Crystal  Space group  Case  Method  Isotropic part of the ¹⁷O hyperfine tensor [MHz]  Anisotropic ¹⁷O hyperfine coupling constant b (A∥ = a + 2b) [MHz]  ¹⁷O NQCC [MHz]  EFG asymmetry (Vxx − Vyy)/Vzz  net spin within the atom's Voronoi cell [electrons]  p-orbital spin population in the atom's PAW sphere [electrons]
quartz (silica)  P3_221, no. 154  C–C complex (CO–CSi), charge +1, spin 1/2, about C1 symmetry, nucleus: O with 2 Si at 1.60 to 1.62 Å, 2.79 Å from the atom with the most spin  HSE06  -3.08  -2.67  -4.91  0.36  0.014  0.011